Computed values

solid Er2(OtBu)2(C5H5)4, 2 formula units per primitive cell of the P21/c molecular crystal | r2SCAN-D4//rev-vdW-DF2 (remark: the same calculation in rev-vdW-DF2 missed its lab check on differences between like compounds; melting and decomposition are ignored; this method overstates metal-organics' vapor pressures, on average over tenfold; a very soft mode may overstate the entropy and pressure) | decimal logarithm of the saturated vapour pressure in Pa at 25 °C -8.5 | decimal logarithm of the saturated vapour pressure in Pa at 225 °C 2.1 | decimal logarithm of the saturated vapour pressure in Pa at 275 °C 3.6 | decimal logarithm of the saturated vapour pressure in Pa at 325 °C 4.8 | equilibrium sublimation temperature at p = 1 Torr 499 K
solid Cr(C8H10O2)(CO)3 (C8H10O2 has SMILES COc1cccc(OC)c1), crystalline molecular solid, Pnma symmetry, primitive-cell Z = 8 | r2SCAN+rVV10//rev-vdW-DF2 (remark: the same calculation in rev-vdW-DF2 missed its lab check on differences between like compounds; melting and decomposition are ignored; the volume may be wrong, to judge by measurements) | decimal logarithm of the saturated vapour pressure in Pa at 25 °C -5.6 | decimal logarithm of the saturated vapour pressure in Pa at 100 °C -1.1 | decimal logarithm of the saturated vapour pressure in Pa at 150 °C 1.0 | decimal logarithm of the saturated vapour pressure in Pa at 200 °C 2.7 | equilibrium sublimation temperature at p = 1 Torr 455 K
solid Mn(C4H11NO)(acac)2 (C4H11NO has SMILES CN(C)CCO), 2 formula units per primitive cell of the P-1 molecular crystal | PBE0-D4//rev-vdW-DF2 (remark: the same calculation in rev-vdW-DF2 missed its lab check on differences between like compounds; melting and decomposition are ignored; this method overstates metal-organics' vapor pressures, on average over tenfold) | decimal logarithm of the saturated vapour pressure in Pa at 25 °C -5.1 | decimal logarithm of the saturated vapour pressure in Pa at 125 °C 1.0 | decimal logarithm of the saturated vapour pressure in Pa at 175 °C 3.0 | decimal logarithm of the saturated vapour pressure in Pa at 225 °C 4.6 | equilibrium sublimation temperature at p = 1 Torr 424 K
solid Cd(C8H18O4)(hfac)2 (C8H18O4 has SMILES COCCOCCOCCOC), molecular crystal, space group Pna2₁ (C₂ᵥ⁹, No. 33), Z = 4 | r2SCAN-D4//rev-vdW-DF2 (remark: the same calculation in rev-vdW-DF2 missed its lab check on differences between like compounds; melting and decomposition are ignored; this method overstates metal-organics' vapor pressures, on average over tenfold; a very soft mode may overstate the entropy and pressure) | decimal logarithm of the saturated vapour pressure in Pa at 25 °C -2.6 | decimal logarithm of the saturated vapour pressure in Pa at 75 °C 0.5 | decimal logarithm of the saturated vapour pressure in Pa at 125 °C 2.8 | decimal logarithm of the saturated vapour pressure in Pa at 175 °C 4.5 | equilibrium sublimation temperature at p = 1 Torr 383 K
solid Gd(C5HMe4)3 (C5HMe4 has SMILES Cc1c(C)c(C)[cH-]c1C), hypothetical molecular crystal, R-3, primitive cell containing 2 f.u., structure prototype: the Y analog | PBE0-D4//rev-vdW-DF2 (remark: the same calculation in rev-vdW-DF2 missed its lab check on differences between like compounds; melting and decomposition are ignored; this method overstates metal-organics' vapor pressures, on average over tenfold) | decimal logarithm of the saturated vapour pressure in Pa at 25 °C -3.6 | decimal logarithm of the saturated vapour pressure in Pa at 200 °C 4.1 | decimal logarithm of the saturated vapour pressure in Pa at 250 °C 5.3 | decimal logarithm of the saturated vapour pressure in Pa at 300 °C 6.3 | equilibrium sublimation temperature at p = 1 Torr 411 K
solid Ag2(C10H19N2)2 (C10H19N2 has SMILES CC(C)(C)N=C1CCC(C)(C)[N-]1), molecular crystal, space group P21/c, 2 formula units per primitive cell | r2SCAN-D4//rev-vdW-DF2 (remark: the same calculation in rev-vdW-DF2 missed its lab check on differences between like compounds; melting and decomposition are ignored; this method overstates metal-organics' vapor pressures, on average over tenfold; a very soft mode may overstate the entropy and pressure) | decimal logarithm of the saturated vapour pressure in Pa at 25 °C -7.8 | decimal logarithm of the saturated vapour pressure in Pa at 200 °C 1.6 | decimal logarithm of the saturated vapour pressure in Pa at 250 °C 3.1 | decimal logarithm of the saturated vapour pressure in Pa at 300 °C 4.4 | equilibrium sublimation temperature at p = 1 Torr 489 K